Computed values

| Crystal | Case | Method | Remark | Result |
|---|---|---|---|---|
| the reaction AlCl3I* → AlCl2I* + Cl* on Al/Cu-terminated η2-CuAl(001) (axes b < c < a) | - | harmonic transition-state theory on RPBE//rev-vdW-DF2 | - | log10 kf(200 °C) in s⁻¹ 12.5; log10 kf(300 °C) in s⁻¹ 12.5; log10 kf(400 °C) in s⁻¹ 12.5; log10 of the reverse rate constant in s⁻¹ at 300 °C, per site at unit coverages 8.4 |
| surface reaction SiH₂I₂* → SiHI₂* + H* on silicon-terminated CoSi₂(111) precovered with 6.3 CH₂CHCH₂/nm² | 1.12 nm² surface supercell | harmonic transition-state theory on RPBE//rev-vdW-DF2 | the surface itself rearranges; the layer rearranges into a higher form than its reference, and a lower one may exist; the search may have missed a lower arrangement of the layer; the barrier may be too low, as DFT didn't follow the whole path; may be too fast, as any rise to the separated fragments isn't counted; the reactant is unbound in this method, so this means little | log10 kf(200 °C) in s⁻¹ -14.0; log10 kf(300 °C) in s⁻¹ -9.3; log10 kf(400 °C) in s⁻¹ -6.0 |
| the reaction HCOOH* → HCO* + OH* on Ir(211) precovered with 1.6 (MeCp) per nm² | 1.82 nm² cell | harmonic transition-state theory on RPBE//rev-vdW-DF2 | - | log10 kf(200 °C) in s⁻¹ 6.4; log10 kf(300 °C) in s⁻¹ 7.3; log10 kf(400 °C) in s⁻¹ 8.0; log10 of the reverse rate constant in s⁻¹ at 300 °C, per site at unit coverages 0.2 |
| HfNCl* → HfCl* + N* on the Hf/N-terminated HfN(100) surface | - | harmonic transition-state theory on RPBE//rev-vdW-DF2 | - | log10 kf(200 °C) in s⁻¹ -19.6; log10 kf(300 °C) in s⁻¹ -13.9; log10 kf(400 °C) in s⁻¹ -10.0; log10 of the reverse rate constant in s⁻¹ at 300 °C, per site at unit coverages 11.1 |
| the reaction SiH4* → SiH3* + H* on Ni/Si-terminated NiSi(111) precovered with 8.6 CO per nm² | 1.16 nm² cell | harmonic transition-state theory on r2SCAN+rVV10//rev-vdW-DF2 | the same calculation in rev-vdW-DF2 missed its lab check on clean surfaces' barriers; the surface itself rearranges; the layer rearranges into a higher form than its reference, and a lower one may exist; the barrier may be too low, as DFT didn't follow the whole path | log10 kf(200 °C) in s⁻¹ -0.2; log10 kf(300 °C) in s⁻¹ 1.8; log10 kf(400 °C) in s⁻¹ 3.2; log10 of the reverse rate constant in s⁻¹ at 300 °C, per site at unit coverages -0.3; log10 of the reactive sticking probability at 300 °C, assuming no blocking by the layer -10.3 |
| CH₃NH* → CH₃* + NH* on Al/Ru-terminated RuAl(110) | - | harmonic transition-state theory on rev-vdW-DF2 | this method missed its lab check on barriers | log10 kf(200 °C) in s⁻¹ 0.2; log10 kf(300 °C) in s⁻¹ 2.5; log10 kf(400 °C) in s⁻¹ 4.1; log10 of the reverse rate constant in s⁻¹ at 300 °C, per site at unit coverages -3.6 |
| reaction Rh(acac)(CO)₂* → Rh(CH₃C(O)CHC(CH₂)O)(CO)₂* + H* on Rh(111) precovered with 7.6 CO per nm² | 1.57 nm² cell, acac: acetylacetonate | harmonic transition-state theory on rev-vdW-DF2 | this method missed its lab check on clean surfaces' barriers; the barrier may be far too high, as the path may not begin at the reactant's lowest pose; may be too fast, as any rise to the separated fragments isn't counted | log10 kf(200 °C) in s⁻¹ 2.3; log10 kf(300 °C) in s⁻¹ 3.8; log10 kf(400 °C) in s⁻¹ 4.9; log10 of the reactive sticking probability at 300 °C, assuming no blocking by the layer 0.0 |
| the reaction Al(N(CH3)2)(hfac)* → Al(hfac)* + N(CH3)2* on Al/Cu-terminated θ-CuAl2(101) | hfac: hexafluoroacetylacetonate | harmonic transition-state theory on r2SCAN+rVV10//rev-vdW-DF2 | the same calculation in rev-vdW-DF2 missed its lab check on barriers | log10 kf(200 °C) in s⁻¹ 2.4; log10 kf(300 °C) in s⁻¹ 4.4; log10 kf(400 °C) in s⁻¹ 5.8; log10 of the reverse rate constant in s⁻¹ at 300 °C, per site at unit coverages 8.6 |